Within r2SCAN meta-GGA, Ni2LaGeSb [P4/nmm] is found to have an E_form of -0.76 eV per atom.

AgH2As3O9 [P-1] was studied in r2SCAN meta-GGA, where its C44 equals 9.8 GPa, its C55 equals 27.7 GPa, its C66 equals 26.2 GPa, its C14 equals -1.3 GPa, its C15 equals -12.3 GPa and its C16 equals 11.5 GPa.

TiZr3Mg [C2/m] was studied in r2SCAN meta-GGA, where its imaginary part of the interband dielectric function at 0.5 eV equals 72, its imaginary part of the interband dielectric function at 0.75 eV equals 59, its imaginary part of the interband dielectric function at 1 eV equals 51, its imaginary part of the interband dielectric function at 1.25 eV equals 43, its imaginary part of the interband dielectric function at 1.5 eV equals 34 and its imaginary part of the interband dielectric function at 2 eV equals 24.

CaThP2O8 [P-1] was studied in HSE06 hybrid DFT, where its calculated band-gap energy equals 6.97 eV.

ZrH2Te [R3m] was studied in r²SCAN + spin-orbit coupling, where its magnitude of the valence-band spin splitting equals 160 meV and its conduction-electron spin splitting equals 42 meV.

Within r²SCAN+rVV10, C18H14FNO3S [P-1] is found to have a principal EFG component Vzz at the N site of -10.1 ×10²¹ V/m², an asymmetry parameter η of the N EFG tensor of 0.34, a N NQCC (absolute value) of 4.99 MHz, a maximum nitrogen nuclear quadrupole resonance (NQR) frequency of 4.17 MHz, a principal EFG component Vzz at the S site of 3.50 ×10²¹ V/m² and an asymmetry parameter η of the S EFG tensor of 0.42.

Within r²SCAN+U, Rb2Nb6VCl18 [R-3] is found to have a basal-plane hole effective mass of 13 m0 and an effective hole mass along the crystallographic c axis of 4.0 m0.

Within r²SCAN+rVV10, CeKPo2 [R-3m] is found to have a magnitude of the spin contribution to the cerium magnetic moment in the presence of SOC of 1.06 Bohr magnetons.

PtRhRuNi [I-4m2] was studied in r2SCAN meta-GGA, where its Ni 3d partial density of states at the Fermi level per eV per Ni atom equals 1.07, its Ru 4d partial density of states at the Fermi level per eV per Ru atom equals 1.17, its Rh 4d partial density of states at the Fermi level per eV per Rh atom equals 0.84 and its Pt 5d partial density of states at the Fermi level per eV per Pt atom equals 0.53.

LaBi2O4Se [P4/mmm] was studied in r2SCAN meta-GGA, where its ⟨V_Bader⟩(La) equals 17.5 Å^3, its ⟨V_Bader⟩(Bi) equals 20.5 Å^3, its ⟨V_Bader⟩(O) equals 13.6 Å^3 and its ⟨V_Bader⟩(Se) equals 34.2 Å^3.

Within r2SCAN meta-GGA, Ga3V13 [Amm2] is found to have a V 3d orbital occupancy per atom of 3.9, an occupied V 3d band centre relative to EF of -1.67 eV, a Ga 4s orbital occupancy per atom of 1.2, an occupied Ga 4s band centre relative to EF of -7.24 eV, a Ga 4p orbital occupancy per atom of 2.8 and an occupied Ga 4p band centre relative to EF of -2.93 eV.

C4H10Cl2N6O4Zn [P2_1/c] was studied in r²SCAN+rVV10, where its principal EFG component Vzz at the Zn site equals -4.32 ×10²¹ V/m², its asymmetry parameter η of the Zn EFG tensor equals 0.91, its Zn NQCC (absolute value) equals 12.8 MHz, its maximum zinc nuclear quadrupole resonance (NQR) frequency equals 3.42 MHz, its principal EFG component Vzz at the Cl site equals 3.24 ×10²¹ V/m² and its asymmetry parameter η of the Cl EFG tensor equals 0.52.

Within r²SCAN+U, VCaF5 [C2/c] is found to have a C44 of 34.5 GPa, a C55 of 60.6 GPa, a C66 of 17.4 GPa, a C15 of 59.7 GPa, a C25 of -20.5 GPa and a C35 of -23.9 GPa.

Within r2SCAN meta-GGA, Cr2Hf2C3 [C2/m] is found to have a magnitude of the spin contribution to the chromium magnetic moment in the presence of SOC of 1.24 Bohr magnetons.

PuMnKTe3 [P2_1/m] was studied in r²SCAN+rVV10, where its magnetic moment equals 0.83 Bohr magnetons per atom.

C14H18Br2N2S2 [P-1] was studied in HSE06 hybrid DFT, where its calculated Eg (direct) equals 3.09 eV and its calculated electronic band gap Eg with SOC included equals 3.00 eV.

AlFeSc2 [P4/mmm] was studied in r2SCAN meta-GGA, where its ⟨V_Bader⟩(Sc) equals 11.9 Å^3, its ⟨V_Bader⟩(Fe) equals 22.6 Å^3 and its ⟨V_Bader⟩(Al) equals 26.0 Å^3.

BiAgSrCl6 [P-31c] was studied in r²SCAN+rVV10, where its E_hull equals 52 meV per atom, its cohesive energy equals 3.35 eV per atom, its density equals 4.03 g/cm^3 and its formation energy with SOC equals -1.573 eV per atom.

Within r²SCAN+U+rVV10, C2H7FeO8P [P2_1/c] is found to have an in-plane electron effective mass of 14 m0, a conduction-band density-of-states effective mass of 9.1 m0, a conduction-band effective DOS at 300 K of 6.8e+20 per cm³, a splitting between the lowest CB and the next like-spin CB of 0.01 eV, a separation between the spin-up and spin-down conduction band minima of 0.05 eV and a valence band DOS mass of 29 m0.

Au4Ba2Ge3As [P-4m2] was studied in r2SCAN meta-GGA, where its principal EFG component Vzz at the Ba site equals -1.22 ×10²¹ V/m², its asymmetry parameter η of the Ba EFG tensor equals 0.73, its Ba NQCC (absolute value) equals 6.97 MHz, its maximum barium nuclear quadrupole resonance (NQR) frequency equals 3.78 MHz, its principal EFG component Vzz at the As site equals -10.3 ×10²¹ V/m² and its asymmetry parameter η of the As EFG tensor equals 0.00.

Ga8InMg3 [P3m1] was studied in r2SCAN meta-GGA, where its L* (CIELAB colour) equals 95, its colour parameter a* equals 0.00, its yellowness (b*) equals -1 and its CIE 1976 a,b chroma equals 1.

Pd9PtIn2 [P4/mmm] was studied in r2SCAN meta-GGA, where its Pd 4d orbital occupancy per atom equals 9.3, its occupied Pd 4d band centre relative to EF equals -2.53 eV, its Pt 5d orbital occupancy per atom equals 9.0, its occupied Pt 5d band centre relative to EF equals -2.69 eV, its In 5s orbital occupancy per atom equals 1.1 and its occupied In 5s band centre relative to EF equals -6.20 eV.

Within r²SCAN+rVV10, Cu2LiRbCl4 [I222] is found to have a ⟨V_Bader⟩(Rb) of 26.2 Å^3, a ⟨V_Bader⟩(Li) of 3.6 Å^3, a ⟨V_Bader⟩(Cu) of 17.0 Å^3 and a ⟨V_Bader⟩(Cl) of 31.2 Å^3.

GaZn6 [R-3] was studied in r2SCAN meta-GGA, where its real part of the relative permittivity at 633 nm equals -31 and its absorptive part ε2 of the complex permittivity for 633 nm light equals 42.